Simulation summary

At the ωB97X-D3(BJ) level, the gas-phase oxidative addition Ni(PF3)3 + H2 → NiH2(PF3)3 (remark: a species has a lower, rearranged form) shows a cleaved H-H bond distance in the product of 2.96 Å, a Mayer bond index of the former H–H bond in the product of 0.08, an interatomic distance R(Ni-H) of the newly created bond in the product of 1.48 Å and a charge on the nickel centre in the product by Hirshfeld partitioning of -0.20 e.